Computed values

| Compound | Symmetry | Method | Mg RMS displacement per axis at 298 K [Å] | Zn RMS displacement per axis at 298 K [Å] | S RMS displacement per axis at 298 K [Å] |
|---|---|---|---|---|---|
| orthorhombic ordered Mg0.5Zn0.5S | Pna2_1 | DFT-r2SCAN | 0.109 | 0.108 | 0.099 |